Simulation summary

With r²SCAN, we obtain for Zr3Se2 (I4/mmm) a cell parameter a of 3.627 angstrom, a lattice parameter c of 17.00 angstrom, a ρ of 6.409 g cm⁻³, a mean NN distance of 2.764 angstrom and a minimum atomic pair distance r_min of 2.744 angstrom. With GGA-PBEsol, we obtain for monoclinic Al2Fe8Si (C2/m) a cell parameter a of 11.61 angstrom, a lattice parameter b of 3.916 angstrom, a lattice parameter c of 6.128 angstrom, a ρ of 7.316 g cm⁻³, a mean NN distance of 2.382 angstrom and a conventional unit cell angle β of 120.5 °. With HSE, we obtain for Bi-site Pb (Pb_Bi) (site 1 of 2) in tetragonal Bi5Ca8S (I-4) (1-in-10 replacement) (remark: doubtful: it includes the strain energy of another functional's geometry) a substitution energy of 1.2 eV. With HSE, we obtain for cubic Ga2Ti6O (Fm-3m) a calculated lowest direct bandgap of 0.453 eV.